DFT results

Task: estimate the HISS result for Hg2Rb4O (space group C2/m, no. 12).
Answer: calculated band-gap energy 0.00 eV

Q: What does HSE06 hybrid DFT give for the (110) surface of Pt2Au (space group I4/mmm) (5.9 Å film)?
A: The calculated band-gap energy is 0.00 eV.

Task: estimate the r2SCAN meta-GGA result for Lu3Sc3Ru4Al2 (space group I4/mmm).
Answer: calculated band-gap energy 0.00 eV

Q: What does vdW-DF-cx give for ordered Mg0.5Zn0.5Na2SiSe4 (space group Amm2, no. 38)?
A: The calculated band-gap energy is 1.14 eV.

Q: What does HSE06 hybrid DFT give for the (100) surface of In4SbSe3 (space group I4/mmm) (14.7 Å film)?
A: The calculated band-gap energy is 0.00 eV.

Q: What does r2SCAN+SOC give for Ga3RuZr2 (space group P6_3/mmc, no. 194)?
A: The calculated band-gap energy is 0.00 eV.

Q: What does HSE06 hybrid DFT give for the (100) surface plane of TiZr2Si2 (space group P4/mbm, no. 127) (slab thickness = 6.8 Å)?
A: The calculated band-gap energy is 0.00 eV.

Task: estimate the r2SCAN meta-GGA result for a (110)-oriented film of ZnCoMn2 (around 8 angstroms thick, outermost zinc swapped out for germanium).
Answer: calculated band-gap energy 0.00 eV

Q: What does r2SCAN meta-GGA give for ordered BeSiAs0.5P1.5 (space group C2, no. 5)?
A: The calculated band-gap energy is 1.29 eV.

Q: What does optB88-vdW give for the (100) surface plane of okayamalite (Ca2B2SiO7) (slab thickness = 10.6 Å)?
A: The calculated band-gap energy is 4.55 eV.

Q: What does GGA-PBEsol give for ScTi4In5 (space group P4/mmm)?
A: The calculated band-gap energy is 0.00 eV.

Task: estimate the HSE06 hybrid DFT result for the (010) surface of Sc5HfZn6 (space group Cmmm) (14.0 Å film).
Answer: calculated band-gap energy 0.00 eV

Q: What does rMS-RPBEl give for CoNb4As (space group P4/mcc, no. 124)?
A: The calculated band-gap energy is 0.00 eV.

Q: What does OFR2 give for Ti2Zr2C3N (space group R-3m, no. 166)?
A: The calculated band-gap energy is 0.00 eV.

Q: What does mTASK give for cesium lead triiodide (CsPbI3) (space group Cmcm, no. 63)?
A: The calculated band-gap energy is 3.80 eV.

Q: What does DFT-LDA give for CsRbCa2Bi2 (space group P4mm)?
A: The calculated band-gap energy is 1.09 eV.

Task: estimate the r2SCAN+rVV10 result for Ta2ZrC3 (space group I4/mmm, no. 139).
Answer: calculated band-gap energy 0.00 eV

Q: What does HSE06+D3 give for a sheet of W2S2SeTe (space group Cm) (2 layers)?
A: The calculated band-gap energy is 1.29 eV.

Q: What does HSE06 hybrid DFT give for the (110) surface plane of PdCs2S2 (space group Cmc2_1, no. 36) (slab thickness = 10.6 Å)?
A: The calculated band-gap energy is 1.28 eV.

Q: What does HSE06 hybrid DFT give for the (110) surface plane of AlCo2Ru (space group Fm-3m, no. 225) (slab thickness = 4.1 Å)?
A: The calculated band-gap energy is 0.00 eV.

Task: estimate the GGA-PBEsol result for the (101) surface of PdFeOTe (space group P4/nmm) (3.5 Å film).
Answer: calculated band-gap energy 0.00 eV

Q: What does GGA-PBEsol give for MgCdSTe (space group R3m)?
A: The calculated band-gap energy is 0.33 eV.

Task: estimate the HSE12s+SOC result for the (11-20) surface plane of TlLaSeTe (space group R3m, no. 160) (slab thickness = 8.9 Å).
Answer: calculated band-gap energy 2.01 eV

Q: What does GGA-PBEsol give for Mg4HfZrPb2 (space group P4/mmm)?
A: The calculated band-gap energy is 0.00 eV.

Task: estimate the HSE06 hybrid DFT result for CuGa4 (space group P3121).
Answer: calculated band-gap energy 0.00 eV

Q: What does optB88-vdW give for the (110) surface plane of ordered Sr1.5Ca0.5Zn (space group P4/mmm, no. 123) (slab thickness = 5.5 Å)?
A: The calculated band-gap energy is 0.00 eV.

Q: What does HSE06 hybrid DFT give for SrPb2Br6 (space group C2/m)?
A: The calculated band-gap energy is 3.35 eV.

Task: estimate the r2SCAN meta-GGA result for the (11-20) surface plane of epsilon-indium(III) sulfide (slab thickness = 6.6 Å).
Answer: calculated band-gap energy 1.21 eV
In the lab, bulk In2S3 (β, I41/amd) shows a band gap of 2.1 eV (indirect).

Q: What does HSE06 hybrid DFT give for Ni5ZrB2 (space group Immm, no. 71)?
A: The calculated band-gap energy is 0.00 eV.

Task: estimate the r2SCAN meta-GGA result for the (100) surface plane of Fe4LuGe2 (space group P4_2/mnm, no. 136) (slab thickness = 7.0 Å).
Answer: calculated band-gap energy 0.00 eV

Q: What does HSE06 hybrid DFT give for Rh6Mg2C (space group Fm-3m, no. 225)?
A: The calculated band-gap energy is 0.00 eV.

Task: estimate the HSE06 hybrid DFT result for the (010) surface plane of Ba6NO3F2 (space group C2/m, no. 12) (slab thickness = 11.7 Å).
Answer: calculated band-gap energy 0.00 eV